{"formula": "Ca1 In2 O6 Si1", "sg": "No. 9", "case": "-3.6% biaxial (001) strain at constant perpendicular cell length", "xc": "HSE06", "theoretical band gap [eV]": 4.1}
{"formula": "Al2 Mn2 Ni1 Ti2 V1", "sg": "No. 115", "xc": "PET-OMat-S (machine-learned potential)", "remark": "doubtful: it relaxed to a cell whose proportions differ from the given one's by over 8%", "elastic constant C44 [GPa]": 98.26, "Poisson's ratio (Hill average)": 0.278, "longitudinal speed of sound in a polycrystal [km/s]": 5.983, "transverse speed of sound in a polycrystal [km/s]": 3.319, "elastic Debye temperature [K]": 461.8}
{"formula": "La3 Mg1 O1", "sg": "No. 221", "case": "uniaxial ε_[001] = +2%, ε⊥ = 0", "xc": "HSE06", "theoretical band gap [eV]": 0.0}
{"formula": "HgCd7S6Se2", "sg": "P3m1", "xc": "Stillinger-Weber (force field)", "remark": "without LO-TO splitting", "highest zone-center phonon [cm-1]": 375}
{"formula": "Cr3Co4Si", "sg": "I4/mmm", "xc": "PBEsol", "formation energy [eV/atom]": -0.1}
{"formula": "S3 Te5 Ti2 W2", "sg": "No. 156", "xc": "optB88-vdW", "density of states within about 0.4 eV of the Fermi level [states/eV per atom]": 0.453}
{"formula": "Cs1 H1", "sg": "No. 221", "xc": "PBEsol", "electron effective mass [m_e]": 0.37}
{"formula": "Mo1 S4 Se2 V2", "sg": "No. 187", "case": "same cell size and shape as W₂MoS₄Se₂", "xc": "r2SCAN+rVV10", "magnetic moment [μB/atom]": 0.2}